Simulation summary

r²SCAN gives WSi2B2 (Aea2) a net moment of 0.0 μB/atom.

G0W0@HSE06 with spin-orbit coupling predicts that Bi2GeSb2Te4 (P-3m1) (start: HSE06) has a margin of the class by G0W0 of 0.26 eV, an inversion energy by G0W0 (negative if inverted) of -0.38 eV and a lasting inversion energy by G0W0 of -0.26 eV.

G0W0@r²SCAN gives Na3MoO5 (I4/mmm) a least direct gap by G0W0 from r2SCAN of 5.34 eV and an excess of the least direct gap over the band gap by G0W0 from r2SCAN of 0.00 eV.

r²SCAN predicts that BaSc2Sn3 (P6/mmm, #191) has a density of 5.62 g/cm³, an energy above competing phases of 242 meV/atom, a cohesive energy of 3.82 eV/atom and a states at Fermi level of 0.55 per eV per atom.

r²SCAN predicts that Ag3Mn(NO3)F6 (P1) has a density of 5.22 g/cm³, an energy above competing phases of 1 meV/atom and a cohesive energy of 3.59 eV/atom.

r²SCAN+U predicts that NiGe(BO3)2 (R-3, #148) (remark: the magnetic order is undecided) has a net moment of 0.2 μB/atom.

r²SCAN gives TlYbZnCl7 (P-1) an energy of formation of -1.6 eV/atom.

r²SCAN predicts that the (011) surface of Pt3Ga2As (Pnma) has a surface energy of 1.1 J/m2.

In the lab, Mg2SiO4 (forsterite, Pnma) shows a band gap of 8.7 eV (300 K, normal-incidence specular reflectance). HSE predicts that magnesium orthosilicate (Fd-3m, #227) has a calculated band gap of 7.0 eV.

r²SCAN gives Zn3O (C2, #5) a net moment of 0.0 μB/atom.

HSEsol predicts that Cu15O12(AsO4)2 (P-1, #2) has a volume of 10 Å³/atom.

r²SCAN predicts that Zn6Fe10S21 (P1, #1) has a density of 3.53 g/cm³, an energy above competing phases of 56 meV/atom and a cohesive energy of 3.81 eV/atom.